Calculated properties

Task: estimate the LDA result for a perovskite superlattice with SrTiO3 and BaTiO3 layered parallel to the (001) plane (2 and 2 cation planes in turn, stress-free) (remark: not checked against measurements).
Answer: energy with respect to 0.5 SrTiO3 + 0.5 BaTiO3 in their perovskite phases 16.0 meV per formula unit